Computed values

the gas-phase oxidative addition WCp2 + H2O → WHCp2(OH) / ωB97X-D3(BJ) / atomic charge of W in the first reactant from Hirshfeld population analysis 0.20 e / internuclear distance of the reacting O–H bond in the second reactant 0.96 Å / Mayer bond index for the O-H bond that reacts in the second reactant 1.00 / Hirshfeld (stockholder) charge of oxygen in the second reactant -0.33 e